Calculated properties

clean amorphous InGaZnO4 surface, In atom (in C4H10In; bonded to 2 C, and to 2 O of the surface) of reacted InEt3 (split into C4H10In (on O) and C2H5 (on In)), adsorbate coverage of 0.86 per nm² by r2SCAN ΔSCF on r2SCAN+rVV10 geometries (remark: not checked against measurements; one small patch, and a learned potential made the glass; other products may be lower) -> core-level In 3d5/2 binding-energy shift (relative to In bonded to 3 C in gaseous InEt3) 0.06 eV, initial-state part of the In 3d5/2 shift (relative to In bonded to 3 C in gaseous InEt3) 1.15 eV, final-state (screening) part of the In 3d5/2 shift (relative to In bonded to 3 C in gaseous InEt3) -1.09 eV